compound; space group; system; theory; result
tetragonal Sc4SbTe3; I4/mmm; (1 0 0) slab, terminated by Sc4SbTe3 over Sc4SbTe3; r2SCAN+rVV10; work function 3.3 eV
triclinic Y3CuO6; P-1; copper vacancy; r2SCAN with HSE06 band edges; reorganisation energy λ for hole capture by a centre of charge 0 0.87 eV
hexagonal perovskite Ba5Nb4O15; -; neutral barium vacancy, site 2d at 1/3 2/3 0.57, Ba-rich; r2SCAN; defect formation energy 9.5 eV
rhombohedral MgCd4Te5; R3m; magnesium vacancy, in the growth that favours it most; r2SCAN+rVV10 with HSE06 band edges; formation energy (EF = Eg/2) 1.31 eV